Calculated properties

Crystal; System; Functional; Remark; Result
bare W(110) surface; "surface W atom (bonded to 10 W, and to S of the adsorbate; 0.1 Å above the adsorbate-free surface's top heavy atom; one of 2 alike) beside intact adsorbed H2S, coverage 0.88 per nm²"; PBEsol ΔSCF on r2SCAN+rVV10 geometries; "its lab check passed, but had no case like this; at best metastable, as a reacted form is lower"; "binding energy of the W 4f7/2 photoemission line (zero at the Fermi level, calibrated using one measured line) 31.21 eV; W 4f7/2 BE shift from the substrate signal -0.18 eV"
bare Al(111) surface; "W atom (in C4O4W; bonded to 4 C, and to 4 Al of the surface) of the adsorbed product of the step W(CO)5* → W(CO)4* + CO* (earlier: W(CO)6 dissociates at its bond to CO), coverage 0.91 per nm²"; r2SCAN ΔSCF on r2SCAN+rVV10 geometries; "its lab check passed, but had no case like this; its calibration, in a metal, may not carry over; the product may have lower forms; less sure for a transition metal in a compound"; binding energy of the W 4f7/2 photoemission line (zero at the Fermi level, calibrated using one measured line) 31.14 eV